Calculated properties

## elementary step *SiH₃I → *SiH₂I + *H over Sc/Si-terminated ScSi(010) (lattice parameters ordered c < a < b)
RPBE//rev-vdW-DF2 results
remark: the path may rise further; the barrier may be far too high, as the path may not begin at the reactant's lowest pose; it probably has a faster way to split; only an estimate, as no saddle converged
transition-state energy referenced to the vapor-phase reactant: -0.09 eV

## zinc-blende GaAs (space group F-43m), Cu on Ga's site next to a vacancy of As, charge +1, atom: Cu with 3 As at 2.30 Å, part of the defect
r²SCAN ΔSCF results
remark: such values missed their lab check, which had only other elements; one k-point can split like atoms by about 0.3 eV
Cu 2p BE shift referenced to the copper-on-gallium defect with charge -2: 0.88 eV
initial-state contribution to the Cu 2p core-level shift relative to substitutional Cu on the Ga site in charge state -2: 0.58 eV
final-state component of the Cu 2p CLS (vs. Cu_Ga with q = -2): 0.30 eV

## disilicon dinitride oxide (Si₂N₂O) (space group Cmc2₁), sinoite structure, axes c < b < a, shear on (100) along [001], other stresses relaxed
PBEsol results
true shear stress τ at γ = 33.2%: 14.5 GPa
true shear stress τ at γ = 35%: -3.30 GPa

## aqueous-phase reaction of OH⁻ with SiH₂(SiH₃)-SiH₃ (Si cluster model) that breaks the Si-Si bond, associative pathway, 4 additional explicit waters, etchant concentration 1 mol/L
DLPNO-CCSD(T)/CBS//B3LYP-D4 plus ωB97M-V/SMD solvation results
remark: this method missed its lab check; the change with temperature is unreliable
base-10 logarithm of the per-bond Eyring rate in s⁻¹ at 80 °C and an etchant concentration of 1 mol L⁻¹: 2.8

## ordered Hf₀.₅Zr₀.₅O₂ (space group Pc), F_O-Y_Hf, -2 charge state, polar o-phase, Hf and Zr ordered on alternate (001) planes, O site with O–Zr = 2.04–2.16 Å (×2) and O–Hf = 2.13 Å (×1)
r2SCAN results
remark: such values missed their lab check, which had only other elements
initial-state Zr 3d core-level shift ΔEB with respect to the perfect crystal for the atom at 2.7 Å from the defect centre: -0.15 eV
initial-state Zr 3d core-level shift ΔEB with respect to the perfect crystal for the atom at 2.9 Å from the defect centre: -1.00 eV
initial-state Zr 3d core-level shift ΔEB with respect to the perfect crystal for the atom at 4.3 Å from the defect centre: -0.49 eV
initial-state Hf 4f core-level shift ΔEB with respect to the perfect crystal for the atom at 5.3 Å from the defect centre: -0.66 eV
initial-state Zr 3d core-level shift ΔEB with respect to the perfect crystal for the atom at 5.7 Å from the defect centre: -0.60 eV

## Rh(CH₂CHCH₂)(CO)₂* → Rh(CH₂CHCH)(CO)₂* + H* on Rh(111) precovered with 7.9 CO/nm², simulation cell of 1.01 nm² in the surface plane
rev-vdW-DF2 results
remark: this method missed its lab check on clean surfaces' barriers; the barrier may be too high, as the path starts above the reactants' lowest state; the layer rearranges into a higher form than its reference, and a lower one may exist
activation energy from the adsorbed reactant: 1.11 eV
transition-state energy referenced to the vapor-phase reactant: -1.08 eV
ΔETS relative to the clean surface (gas-phase reference for both): 1.50 eV

## OH/H-terminated Ge(100)-(2×1) (one of each per dimer, all OH on the same side of the dimer row), band of the bend of GeH bonded to three Ge (6 modes per cell) at the reacting site before the step O-H* + HfCl4 → O-HfCl3* + HCl, lateral cell size 1.3 nm²
PBEsol results
remark: not checked against measurements
integrated IR absorption intensity per cell, polarised along the surface normal: 2.0 km/mol

## bare ZrN(100) surface, ordered monolayer of the thiol C6H6S (R-SH → RS* + ½ H2, R = phenyl)
rev-vdW-DF2 results
remark: not checked against measurements; a small difference, which magnifies errors
ΔE_rxn per additional molecule for a coverage change from 3.18 to 3.82 nm⁻² (exothermic if negative): -1.4 eV
ΔE_rxn per additional molecule for a coverage change from 3.82 to 4.77 nm⁻² (exothermic if negative): -1.3 eV